First-principles data

Q: What does ωB97M-V/SMD//B3LYP-D4 give for Si–O bond cleavage in Si(OSiH3)F2-OSiH3 (a cluster model of SiO2) by OH⁻ in aqueous solution (6 additional explicit water molecules, 1 M etchant, associative mechanism) (remark: this method missed its lab check)?
A: The gas-phase electronic energy term in the Gibbs free energy barrier ΔG‡ at 25 °C is 74.4 kJ mol⁻¹, the implicit solvation term in ΔG‡ (25 °C) is -7.7 kJ mol⁻¹, the ZPE correction to the activation free energy at 25 °C is -8.0 kJ mol⁻¹, the thermal enthalpy part of the Gibbs energy barrier at 25 °C is -7.7 kJ mol⁻¹ and the −TΔS contribution to ΔG‡ at 25 °C is 17.3 kJ mol⁻¹.

Q: What does ωB97M-V/SMD//B3LYP-D4 give for the aqueous cleavage of the Hf-N bond of Hf(NH2)3-NHHf(NH2)3 (a cluster model of a nitrogen-rich nitride of Hf) by F⁻ (microsolvated by 3 extra waters, 1 mol/L etchant, metal binds the entering ligand first) (remark: this method missed its lab check; another path, with a much lower barrier, may be taken instead; the metal has fewer neighbors than in many solids, so may react far more easily than its film; the metal may hold too few waters; ωB97M-V's barriers on metals are below measured ones; forms with a further bridge, which can be much lower, were left out)?
A: The gas-phase electronic energy term in the Gibbs free energy barrier ΔG‡ at 25 °C is 46.7 kJ mol⁻¹, the implicit solvation term in ΔG‡ (25 °C) is 10.0 kJ mol⁻¹, the ZPE correction to the activation free energy at 25 °C is -2.4 kJ mol⁻¹, the thermal enthalpy part of the Gibbs energy barrier at 25 °C is -0.9 kJ mol⁻¹ and the −TΔS contribution to ΔG‡ at 25 °C is 2.5 kJ mol⁻¹.

Q: What does ωB97M-V/SMD//B3LYP-D4 give for the combined attack of HF and H3O⁺ on a Sn(OH)F2-OSn(OH)3 cluster representing SnO2 with Sn–O bond rupture in aqueous medium (route starting with metal binding of the new group, in 1 M pre-associated etchant with 3 extra explicit solvent waters) (remark: this method missed its lab check; the metal has fewer neighbors than in many solids, so may react far more easily than its film; the metal may hold too few waters; ωB97M-V's barriers on metals are below measured ones; forms with a further bridge, which can be much lower, were left out)?
A: The gas-phase electronic energy term in the Gibbs free energy barrier ΔG‡ at 25 °C is -5.8 kJ mol⁻¹, the implicit solvation term in ΔG‡ (25 °C) is 67.2 kJ mol⁻¹, the ZPE correction to the activation free energy at 25 °C is 2.9 kJ mol⁻¹, the thermal enthalpy part of the Gibbs energy barrier at 25 °C is -1.2 kJ mol⁻¹ and the −TΔS contribution to ΔG‡ at 25 °C is 3.5 kJ mol⁻¹.

Q: What does ωB97M-V/SMD//B3LYP-D4 give for the aqueous cleavage of the Zn-O bond of Zn(OH)(H2O)2-OIn(OH)2(H2O) (a cluster model of an oxide of In, Ga, Zn or Sn, such as IGZO or ITO) by HF (3 further explicit waters, etchant at 1 mol/L, a path on which the metal first binds the new group) (remark: this method missed its lab check; the metal has fewer neighbors than in many solids, so may react far more easily than its film; the metal may hold too few waters; ωB97M-V's barriers on metals are below measured ones; forms with a further bridge, which can be much lower, were left out)?
A: The gas-phase electronic energy term in the Gibbs free energy barrier ΔG‡ at 25 °C is 64.1 kJ mol⁻¹, the implicit solvation term in ΔG‡ (25 °C) is -25.4 kJ mol⁻¹, the ZPE correction to the activation free energy at 25 °C is -3.3 kJ mol⁻¹, the thermal enthalpy part of the Gibbs energy barrier at 25 °C is -0.2 kJ mol⁻¹ and the −TΔS contribution to ΔG‡ at 25 °C is 1.1 kJ mol⁻¹.

Task: estimate the ωB97M-V/SMD//B3LYP-D4 result for the GeH(OH)2-GeH3 + H2SO5 reaction in water (Ge–Ge bond oxidation, Ge cluster model) (nonconcerted oxidation, 3 additional explicit H₂O, 1 M preformed etchant complex) (remark: this method missed its lab check; B3LYP-D4 and ωB97M-V disagree, so the saddle may be misplaced; probably too high, as this functional overestimates saddles with a long O-O bond; ωB97M-V's barriers for Ge and SiGe are far above those from measured etch rates).
Answer: gas-phase electronic energy term in the Gibbs free energy barrier ΔG‡ at 25 °C 85.2 kJ mol⁻¹, implicit solvation term in ΔG‡ (25 °C) -47.8 kJ mol⁻¹, ZPE correction to the activation free energy at 25 °C 4.6 kJ mol⁻¹, thermal enthalpy part of the Gibbs energy barrier at 25 °C -1.5 kJ mol⁻¹ and −TΔS contribution to ΔG‡ at 25 °C 58.4 kJ mol⁻¹

Task: estimate the ωB97M-V/SMD//B3LYP-D4 result for the aqueous oxidation of the Si-Si bond of Si(OH)3-SiH2BH3⁻ (a cluster model of boron-doped silicon) by HO2⁻ (microsolvated by 3 additional H2O, c(etchant) = 1 mol/L, oxidation in multiple steps) (remark: this method missed its lab check; continuum solvation is poor at so high a charge).
Answer: gas-phase electronic energy term in the Gibbs free energy barrier ΔG‡ at 25 °C 189.8 kJ mol⁻¹, implicit solvation term in ΔG‡ (25 °C) -210.3 kJ mol⁻¹, ZPE correction to the activation free energy at 25 °C 14.9 kJ mol⁻¹, thermal enthalpy part of the Gibbs energy barrier at 25 °C -3.6 kJ mol⁻¹ and −TΔS contribution to ΔG‡ at 25 °C 61.6 kJ mol⁻¹

Q: What does ωB97M-V/SMD//B3LYP-D4 give for neutral Si–Ge bond hydrolysis in SiH2(GeH3)–GeH3 (SiGe cluster model) in water (+6 explicit H2O, pure H2O, associative) (remark: this method missed its lab check; ωB97M-V's barriers for Ge and SiGe are far above those from measured etch rates)?
A: The gas-phase electronic energy term in the Gibbs free energy barrier ΔG‡ at 25 °C is 100.4 kJ mol⁻¹, the implicit solvation term in ΔG‡ (25 °C) is -49.9 kJ mol⁻¹, the ZPE correction to the activation free energy at 25 °C is 2.4 kJ mol⁻¹, the thermal enthalpy part of the Gibbs energy barrier at 25 °C is -1.5 kJ mol⁻¹ and the −TΔS contribution to ΔG‡ at 25 °C is 50.7 kJ mol⁻¹.

Q: What does ωB97M-V/SMD//B3LYP-D4 give for HF attack on the germanium model cluster Ge(OH)F2-GeH3 with Ge–Ge bond rupture in aqueous solution (3 additional explicit water molecules, 1 M etchant, associative mechanism) (remark: this method missed its lab check; ωB97M-V's barriers for Ge and SiGe are far above those from measured etch rates)?
A: The gas-phase electronic energy term in the Gibbs free energy barrier ΔG‡ at 25 °C is 124.4 kJ mol⁻¹, the implicit solvation term in ΔG‡ (25 °C) is 20.7 kJ mol⁻¹, the ZPE correction to the activation free energy at 25 °C is 0.0 kJ mol⁻¹, the thermal enthalpy part of the Gibbs energy barrier at 25 °C is -0.7 kJ mol⁻¹ and the −TΔS contribution to ΔG‡ at 25 °C is 54.8 kJ mol⁻¹.

Task: estimate the ωB97M-V/SMD//B3LYP-D4 result for the aqueous cleavage of the Ge-O bond of Ge(GeH3)(OH)2-OGeH3 (a cluster model of germanium's native oxide) by HF with H3O⁺ (extra explicit H2O: 3, etchant: 1 mol/L, preassociated, mechanism: associative) (remark: this method missed its lab check).
Answer: gas-phase electronic energy term in the Gibbs free energy barrier ΔG‡ at 25 °C -150.6 kJ mol⁻¹, implicit solvation term in ΔG‡ (25 °C) 106.1 kJ mol⁻¹, ZPE correction to the activation free energy at 25 °C 9.5 kJ mol⁻¹, thermal enthalpy part of the Gibbs energy barrier at 25 °C 1.0 kJ mol⁻¹ and −TΔS contribution to ΔG‡ at 25 °C 55.4 kJ mol⁻¹

Q: What does ωB97M-V/SMD//B3LYP-D4 give for the H3PO4-mediated scission of the Si–O bond of Si(CH2CH2CF3)(OH)2-OSiH3, a cluster model of a low-κ film or a silane monolayer, in water (3 additional explicit water molecules, 1 M etchant, associative mechanism) (remark: this method missed its lab check; a lower path may exist)?
A: The gas-phase electronic energy term in the Gibbs free energy barrier ΔG‡ at 25 °C is -80.2 kJ mol⁻¹, the implicit solvation term in ΔG‡ (25 °C) is 89.3 kJ mol⁻¹, the ZPE correction to the activation free energy at 25 °C is 4.6 kJ mol⁻¹, the thermal enthalpy part of the Gibbs energy barrier at 25 °C is -3.6 kJ mol⁻¹ and the −TΔS contribution to ΔG‡ at 25 °C is 67.9 kJ mol⁻¹.

Task: estimate the ωB97M-V/SMD//B3LYP-D4 result for the aqueous-phase scission of the Si–Si bond in SiF3-SiF3 (a molecular model of silicon) by HF (3 additional explicit water molecules, 1 M etchant, associative mechanism) (remark: this method missed its lab check; rough, as its top isn't a saddle).
Answer: gas-phase electronic energy term in the Gibbs free energy barrier ΔG‡ at 25 °C 30.3 kJ mol⁻¹, implicit solvation term in ΔG‡ (25 °C) 33.9 kJ mol⁻¹, ZPE correction to the activation free energy at 25 °C -3.2 kJ mol⁻¹, thermal enthalpy part of the Gibbs energy barrier at 25 °C 0.9 kJ mol⁻¹ and −TΔS contribution to ΔG‡ at 25 °C -2.3 kJ mol⁻¹

Q: What does ωB97M-V/SMD//B3LYP-D4 give for the reaction of H2O2 with InCl2(H2O)–OIn(OH)2(H2O) (model compound for In2O3) in water that cleaves the In–O linkage but not the reagent's O–O bond (microsolvated by 3 extra waters, 1 mol/L etchant, metal binds the entering ligand first) (remark: this method missed its lab check; the metal has fewer neighbors than in many solids, so may react far more easily than its film; the metal may hold too few waters; ωB97M-V's barriers on metals are below measured ones; forms with a further bridge, which can be much lower, were left out)?
A: The gas-phase electronic energy term in the Gibbs free energy barrier ΔG‡ at 25 °C is 22.1 kJ mol⁻¹, the implicit solvation term in ΔG‡ (25 °C) is 19.3 kJ mol⁻¹, the ZPE correction to the activation free energy at 25 °C is -5.1 kJ mol⁻¹, the thermal enthalpy part of the Gibbs energy barrier at 25 °C is -2.4 kJ mol⁻¹ and the −TΔS contribution to ΔG‡ at 25 °C is 3.8 kJ mol⁻¹.

Task: estimate the ωB97M-V/SMD//B3LYP-D4 result for the cleavage of the Si–N bond in the cluster model Si(SiH3)2(NH2)–NHSiH3 of silicon-rich nitride by the anion HF2⁻ in water (3 additional explicit water molecules, 1 M etchant, associative mechanism) (remark: this method missed its lab check; probably overstates the barrier, as another protonated group would leave first; ωB97M-V's Si-N barriers are far below those from measured etch rates).
Answer: gas-phase electronic energy term in the Gibbs free energy barrier ΔG‡ at 25 °C 88.7 kJ mol⁻¹, implicit solvation term in ΔG‡ (25 °C) -40.2 kJ mol⁻¹, ZPE correction to the activation free energy at 25 °C -2.7 kJ mol⁻¹, thermal enthalpy part of the Gibbs energy barrier at 25 °C -1.9 kJ mol⁻¹ and −TΔS contribution to ΔG‡ at 25 °C 4.7 kJ mol⁻¹

Q: What does ωB97M-V/SMD//B3LYP-D4 give for the aqueous cleavage of the Si-O bond of SiF-O at a corner of the cube Si8O12, whose other corners bear H (a cluster model of SiO2) by water (+3 explicit H2O, pure H2O, associative) (remark: this method missed its lab check)?
A: The gas-phase electronic energy term in the Gibbs free energy barrier ΔG‡ at 25 °C is 72.5 kJ mol⁻¹, the implicit solvation term in ΔG‡ (25 °C) is -41.5 kJ mol⁻¹, the ZPE correction to the activation free energy at 25 °C is -7.1 kJ mol⁻¹, the thermal enthalpy part of the Gibbs energy barrier at 25 °C is 3.1 kJ mol⁻¹ and the −TΔS contribution to ΔG‡ at 25 °C is 38.2 kJ mol⁻¹.

Q: What does ωB97M-V/SMD//B3LYP-D4 give for the aqueous cleavage of the Si-H bond of Si(OH)-H on an edge of a ten-atom cage cut from silicon and capped with H, as on a (100) face (a cluster model of silicon) by acid hydrolysis with H3O⁺ (microsolvated by 3 additional H2O, c(etchant) = 1 mol/L, direct path without an adduct) (remark: this method missed its lab check; probably too high, as the hydronium must stay beside the bond)?
A: The gas-phase electronic energy term in the Gibbs free energy barrier ΔG‡ at 25 °C is 55.1 kJ mol⁻¹, the implicit solvation term in ΔG‡ (25 °C) is 9.3 kJ mol⁻¹, the ZPE correction to the activation free energy at 25 °C is -1.9 kJ mol⁻¹, the thermal enthalpy part of the Gibbs energy barrier at 25 °C is -0.5 kJ mol⁻¹ and the −TΔS contribution to ΔG‡ at 25 °C is 55.6 kJ mol⁻¹.

Task: estimate the ωB97M-V/SMD//B3LYP-D4 result for the splitting of the Sn–N bond of Sn(OH)3-NHSn(OH)3 (a molecular model of the oxidised surface of tin nitride) on reaction with HCl in water (route starting with metal binding of the new group, in 1 M pre-associated etchant with 3 extra explicit solvent waters) (remark: this method missed its lab check; the metal has fewer neighbors than in many solids, so may react far more easily than its film; the metal may hold too few waters; ωB97M-V's barriers on metals are below measured ones; forms with a further bridge, which can be much lower, were left out).
Answer: gas-phase electronic energy term in the Gibbs free energy barrier ΔG‡ at 25 °C 46.7 kJ mol⁻¹, implicit solvation term in ΔG‡ (25 °C) 15.9 kJ mol⁻¹, ZPE correction to the activation free energy at 25 °C 4.0 kJ mol⁻¹, thermal enthalpy part of the Gibbs energy barrier at 25 °C -3.8 kJ mol⁻¹ and −TΔS contribution to ΔG‡ at 25 °C 8.1 kJ mol⁻¹

Q: What does ωB97M-V/SMD//B3LYP-D4 give for H2O2 cleavage of the Ga-N bond in GaCl2(H2O)-NHGa(OH)2(H2O), a cluster model of GaN, in aqueous solution, with the O-O bond of H2O2 left intact (microsolvated by 3 extra waters, 1 mol/L etchant, metal binds the entering ligand first) (remark: this method missed its lab check; the metal has fewer neighbors than in many solids, so may react far more easily than its film; the metal may hold too few waters; ωB97M-V's barriers on metals are below measured ones; forms with a further bridge, which can be much lower, were left out)?
A: The gas-phase electronic energy term in the Gibbs free energy barrier ΔG‡ at 25 °C is -48.6 kJ mol⁻¹, the implicit solvation term in ΔG‡ (25 °C) is 43.9 kJ mol⁻¹, the ZPE correction to the activation free energy at 25 °C is 11.8 kJ mol⁻¹, the thermal enthalpy part of the Gibbs energy barrier at 25 °C is -4.7 kJ mol⁻¹ and the −TΔS contribution to ΔG‡ at 25 °C is 67.5 kJ mol⁻¹.

Q: What does ωB97M-V/SMD//B3LYP-D4 give for Si-N bond scission by aqueous H3PO4 in SiF3-NHSiH3 (a model cluster for Si3N4) (6 additional explicit water molecules, 1 M etchant, associative mechanism) (remark: this method missed its lab check; ωB97M-V's Si-N barriers are far below those from measured etch rates)?
A: The gas-phase electronic energy term in the Gibbs free energy barrier ΔG‡ at 25 °C is -7.5 kJ mol⁻¹, the implicit solvation term in ΔG‡ (25 °C) is 62.4 kJ mol⁻¹, the ZPE correction to the activation free energy at 25 °C is -9.2 kJ mol⁻¹, the thermal enthalpy part of the Gibbs energy barrier at 25 °C is -0.3 kJ mol⁻¹ and the −TΔS contribution to ΔG‡ at 25 °C is -1.5 kJ mol⁻¹.

Q: What does ωB97M-V/SMD//B3LYP-D4 give for Y–O bond cleavage in Y(OH)F(H2O)-OY(OH)2(H2O) (a cluster model of Y2O3) by OH⁻ in aqueous solution (with 3 extra water molecules treated explicitly, 1 mol L⁻¹ etchant, via hydrolysis) (remark: this method missed its lab check; the metal has fewer neighbors than in many solids, so may react far more easily than its film; the metal may hold too few waters; ωB97M-V's barriers on metals are below measured ones; forms with a further bridge, which can be much lower, were left out)?
A: The gas-phase electronic energy term in the Gibbs free energy barrier ΔG‡ at 25 °C is 77.7 kJ mol⁻¹, the implicit solvation term in ΔG‡ (25 °C) is -29.3 kJ mol⁻¹, the ZPE correction to the activation free energy at 25 °C is -9.9 kJ mol⁻¹, the thermal enthalpy part of the Gibbs energy barrier at 25 °C is 2.5 kJ mol⁻¹ and the −TΔS contribution to ΔG‡ at 25 °C is -5.8 kJ mol⁻¹.

Q: What does ωB97M-V/SMD//B3LYP-D4 give for the aqueous cleavage of the Ge-O bond of Ge(GeH3)3-OH (a cluster model of germanium) by acid hydrolysis with H3O⁺ (3 additional explicit water molecules, 1 M etchant, associative mechanism) (remark: this method missed its lab check; the vibrations don't confirm a saddle)?
A: The gas-phase electronic energy term in the Gibbs free energy barrier ΔG‡ at 25 °C is -55.7 kJ mol⁻¹, the implicit solvation term in ΔG‡ (25 °C) is 27.2 kJ mol⁻¹, the ZPE correction to the activation free energy at 25 °C is 4.2 kJ mol⁻¹, the thermal enthalpy part of the Gibbs energy barrier at 25 °C is -1.8 kJ mol⁻¹ and the −TΔS contribution to ΔG‡ at 25 °C is 58.1 kJ mol⁻¹.

Q: What does ωB97M-V/SMD//B3LYP-D4 give for the wet-etch reaction in which NH2O⁻(aq) breaks the Si-Si bond of silicon native oxide modeled as a SiH(OSiH3)2-SiH3 cluster (3 additional explicit water molecules, 1 M etchant, associative mechanism) (remark: this method missed its lab check)?
A: The gas-phase electronic energy term in the Gibbs free energy barrier ΔG‡ at 25 °C is 64.7 kJ mol⁻¹, the implicit solvation term in ΔG‡ (25 °C) is -8.3 kJ mol⁻¹, the ZPE correction to the activation free energy at 25 °C is -20.5 kJ mol⁻¹, the thermal enthalpy part of the Gibbs energy barrier at 25 °C is 1.0 kJ mol⁻¹ and the −TΔS contribution to ΔG‡ at 25 °C is -3.7 kJ mol⁻¹.

Q: What does ωB97M-V/SMD//B3LYP-D4 give for aqueous acid attack by H3O⁺ on cluster-modeled ZnSe (Zn(OH)(H2O)2-SeH) with hydrolytic Zn-Se bond rupture (with 3 extra water molecules treated explicitly, 1 mol L⁻¹ etchant, via hydrolysis) (remark: this method missed its lab check; the metal has fewer neighbors than in many solids, so may react far more easily than its film; the metal may hold too few waters; ωB97M-V's barriers on metals are below measured ones)?
A: The gas-phase electronic energy term in the Gibbs free energy barrier ΔG‡ at 25 °C is 83.7 kJ mol⁻¹, the implicit solvation term in ΔG‡ (25 °C) is -36.5 kJ mol⁻¹, the ZPE correction to the activation free energy at 25 °C is -2.9 kJ mol⁻¹, the thermal enthalpy part of the Gibbs energy barrier at 25 °C is -0.4 kJ mol⁻¹ and the −TΔS contribution to ΔG‡ at 25 °C is 2.4 kJ mol⁻¹.

Q: What does ωB97M-V/SMD//B3LYP-D4 give for the reaction of OH⁻(aq) with the low-k SiOCH model cluster Si(OH)3-CH3 that cleaves the Si–C bond (6 additional explicit water molecules, 1 M etchant, associative mechanism) (remark: this method missed its lab check; B3LYP-D4 and ωB97M-V disagree, so the saddle may be misplaced)?
A: The gas-phase electronic energy term in the Gibbs free energy barrier ΔG‡ at 25 °C is 80.4 kJ mol⁻¹, the implicit solvation term in ΔG‡ (25 °C) is 56.5 kJ mol⁻¹, the ZPE correction to the activation free energy at 25 °C is -4.6 kJ mol⁻¹, the thermal enthalpy part of the Gibbs energy barrier at 25 °C is -2.5 kJ mol⁻¹ and the −TΔS contribution to ΔG‡ at 25 °C is 7.8 kJ mol⁻¹.

Q: What does ωB97M-V/SMD//B3LYP-D4 give for the aqueous cleavage of the Si-Si bond of SiF3-SiH2CH3 (a cluster model of carbon-doped silicon) by F⁻ (3 further explicit waters, etchant at 1 mol/L, associative path) (remark: this method missed its lab check)?
A: The gas-phase electronic energy term in the Gibbs free energy barrier ΔG‡ at 25 °C is 102.8 kJ mol⁻¹, the implicit solvation term in ΔG‡ (25 °C) is 3.9 kJ mol⁻¹, the ZPE correction to the activation free energy at 25 °C is -10.9 kJ mol⁻¹, the thermal enthalpy part of the Gibbs energy barrier at 25 °C is -4.4 kJ mol⁻¹ and the −TΔS contribution to ΔG‡ at 25 °C is 8.3 kJ mol⁻¹.